First-principles data

## AlGeO3 (space group P-31m)
PET-MAD-S 1.6 (machine-learned potential) results
min. optical phonon freq. at Γ (imag. as negative): 195.8 cm-1
average κL at 300 K: 34.66 W/(m K)
lattice thermal conductivity κ⊥ (normal to c) at 300 K: 39.53 W/(m K)
κL along the c axis at 300 K: 24.93 W/(m K)
isotropic average of the lattice thermal conductivity tensor at 300 K in the absence of isotopic disorder: 35.92 W/(m K)

## Sr2AlVO6 (space group Fm-3m)
LDA+U results
remark: doubtful
harmonic average of the effective mass of holes over crystal directions: 1.062 m_0

## TiNbVW (space group F-43m)
optB88-vdW results
min. optical phonon freq. at Γ (imag. as negative): 162.7 cm-1

## RbAu2PSe4 (space group I222), at 1.5 GPa
r²SCAN results
volume per atom: 27 Å^3/atom